Computed values

- interstitial B at the coincidence interface of B20 CoSi(001) with two sheets of graphene, most stable site, one solute atom per 0.77 nm², matched at 4:15 surface cells, rotated by 15°, graphene strained by 0.8% and -3%: r2SCAN+rVV10 (remark: an idealized interface, with no sites tried inside the graphene; r2SCAN probably overstates its magnetism; may not be fully relaxed; the host has moments that may be an artifact; the interface was relaxed in a higher electronic state) shortest B-Co distance from the solute 2.00 Å, shortest B-Si distance from the solute 2.03 Å, Bader charge of the B solute -0.90 e, Voronoi volume of the B solute 8.3 Å³
- Ru in P6$_{3}$/mmc, in shear on (11-20) along [0001], other stresses relaxed: PBEsol (remark: past the first instability in r2SCAN) true shear stress (at 14% shear strain) 21.5 GPa, true shear stress (at 17.5% shear strain) 22.5 GPa, true shear stress (at 19.2% shear strain) 21.9 GPa, true shear stress (at 21% shear strain) 20.4 GPa
- (101) surface of α-cristobalite SiO$_{2}$ with 4.9 Q³ silanols/nm², band of the skeletal bend at CH bonded to two C and Hf (mixed with the bend of CH bonded to two C and Hf; the higher in wavenumber of 2 such; 3 modes per cell) at the reacting site after the step O-Hf(C5H5)2Cl* + H2O → O-Hf(C5H5)2(OH)* + HCl (earlier: HfCp2Cl2 binds at O-H and loses Cl as HCl), 1.6 nm² cell: PBEsol (remark: such values missed their lab check in r2SCAN+rVV10; another conformer than in r2SCAN+rVV10; the product may have lower forms) harmonic wavenumber (intensity-weighted mean) 830 cm-1
- adsorbate-free Ir(111), Br atom (bonded to Si) of intact adsorbed SiBr4, coverage 0.98 per nm²: r2SCAN ΔSCF on r2SCAN+rVV10 geometries (remark: its lab check passed, but had no case like this; at best metastable, as a reacted form is lower; a charge-transfer final state, so the main line may lie higher) core-level Br 3d5/2 binding energy (from the Fermi level, calibrated to one measured line) 68.73 eV
- zinc-blende GaAs in F-43m, Se on As's site next to a vacancy of Ga, charge 0, spin 1, about Cs symmetry, nucleus: As with 4 Ga at 2.45 to 2.47 Å, 4.06 Å from the atom with the most spin, mean of 2 alike: HSE06 (remark: the ground state is unsure; the isotropic part lacks core polarization; in a test radical the isotropic part was over 25% off the all-electron value) isotropic ⁷⁵As hyperfine coupling a 7.77 MHz, axial ⁷⁵As hyperfine coupling b (A∥ = a + 2b) 8.24 MHz
- gaseous Mn(CF3)(CO)4, name: tetracarbonyl(trifluoromethyl)manganese: B2GP-PLYP-D3(BJ)//ωB97X-D3(BJ) (remark: not checked against measurements; a ground state's spin is unsure) adiabatic ionization energy 9.47 eV
- amorphous 3:1:1 indium-gallium-zinc oxide, O atom (bonded to 3 In and 1 Zn; 3.73 Å from the defect) at an O vacancy holding one H (charge -1; as H on metal; the missing O was bonded to 2 In and 2 Zn; nearest metals Zn at 1.8 Å, Zn at 1.9 Å, In at 2.1 Å, In at 2.6 Å and Zn at 3.7 Å): r2SCAN (remark: such values missed their lab check; a learned potential made the glass; it may ionize in a larger cell; metals trap two of the electrons, and in HSE06 such forms are almost never as stable as charge +1) quadrupole coupling C_Q of ¹⁷O -1.38 MHz, field-gradient asymmetry η 0.67
- adsorbate-free β-phase Ga$_{2}$O$_{3}$(010), ordered monolayer of the carboxylic acid C11H5F17O2 (R-COOH → RCOO* + H*, R = 1H,1H,2H,2H-perfluorodecyl, H* on a surface anion), 2.91 molecules per nm², 2 per cell: r2SCAN+rVV10 on rev-vdW-DF2 geometries (remark: this kind of calculation missed its lab check; such changes were mostly too negative) change in work function on coating (the step in the vacuum level, with no band bending) -0.02 eV
- first transition state in the aqueous oxidation of the Si-H bond of Si(SiH3)2(OH)-H (a cluster model of silicon) by peracetic acid with HF, 3 further explicit waters, etchant at 1 mol/L, its parts already together, multistep oxidation; at this point: Si-O forms and H transfer: ωB97M-V/SMD//B3LYP-D4 Si-H Wiberg bond order (bond to the leaving group) 0.91, intrinsic atomic orbital charge on the central Si 0.66 e, intrinsic atomic orbital charge on the leaving H -0.15 e, Si-O Wiberg bond order (forming bond) 0.30
- TiSi in Pnma, Cu migration by the vacancy mechanism, on Ti's site, paired with a vacancy of Ti, axes b < c < a: RPBE on r2SCAN geometries (remark: the same calculation in r2SCAN missed its lab check) activation energy of diffusion at a fixed vacancy concentration 2.69 eV
- near-interface N vacancy in Al$_{2}$O$_{3}$/GaN(0001), 0.9 Å into the GaN from interface 2, the N face, (000-1), of GaN against Al2O3: r2SCAN (remark: one site in one model; one charge is only metastable; the same calculation in HSE06 missed its lab check) transition level above valence band of GaN (+2/+1) -0.19 eV, transition level above valence band of GaN (+1/0) 3.13 eV, transition level above valence band of GaN (0/-1) 3.21 eV
- fluorinated monoclinic HfO$_{2}$(001) with 7.6 × 10¹⁴ bridging F atoms/cm², F atom (bonded to Hf of the surface) of reacted ClF3 (split into ClF2 (on O) and F (on Hf)), coverage 0.95 per nm²: PBEsol ΔSCF on r2SCAN+rVV10 geometries (remark: its lab check passed, but had no case like this; one of several forms of this termination; the surface is metastable, as it has a lower form; other products may be lower) core-level F 1s binding energy (from the vacuum level of the adsorbate-free surface, calibrated to one measured line) 689.93 eV
- Al in Fm-3m, randomly placed Mg atoms on Al sites, 25.0 per 100 lattice sites: PBEsol density of states at the Fermi level 0.41 states/(eV atom)
- aqueous [InBr$_{2}$(H$_{2}$O)$_{4}$]⁺ ion, octahedral, singlet: ωB97M-V/SMD//B3LYP-D4 with no outer waters HOMO energy -9.955 eV, LUMO energy (may be a diffuse state) -0.156 eV, continuum solvation energy -428.5 kJ/mol, dipole moment (about the center of mass) 20.84 D
- bare Rh(111) substrate, ordered monolayer of the carboxylic acid C9H18O2 (R-COOH → RCOO* + ½ H2, R = octyl), 5.36 molecules per nm², 1 per cell: rev-vdW-DF2 (remark: this kind of calculation missed its lab check; such tilts were far too large) tilt of the tails from the surface normal 7 degrees
- C-type Y$_{2}$O$_{3}$, Ni at an interstitial site ($\mathrm{Ni_{i}}$): r2SCAN distance from the Ni atom to its nearest neighbour, O (charge +4) 1.95 Å, distance from the Ni atom to its nearest neighbour, O (charge +3) 1.95 Å, distance from the Ni atom to its nearest neighbour, O (charge +2) 2.14 Å, distance from the Ni atom to its nearest neighbour, O (charge 0) 1.81 Å, distance from the Ni atom to its nearest neighbour, O (charge -1) 1.81 Å, distance from the Ni atom to its nearest neighbour, O (charge -2) 1.82 Å